DFT results

pyridine adsorbed on bare CoSi2(111), ending in a Si-Co-Si trilayer, coverage 0.91 per nm², intact by r²SCAN+rVV10 => shortest bond length between an N atom of the adsorbate and an Si atom of the surface 1.92 Å, largest C-N bond length change upon adsorption 0.014 Å, largest-magnitude change in C-C bond length on adsorption (signed) -0.012 Å